Calculated properties

r2SCAN+SOC gives Au₆Sn₂BiSb₃ in Amm2, #38 a density of states within about 0.4 eV of the Fermi level of 0.390 states/eV per atom.

r²SCAN predicts that CaLa₂Ag₃Au₃ in P6̄2m, #189 has a density of states within about 0.4 eV of the Fermi level of 0.614 states/eV per atom and an energy of mixing from CaLa2Ag6 and CaLa2Au6 in the P6/mmm structure of -28.38 meV/atom.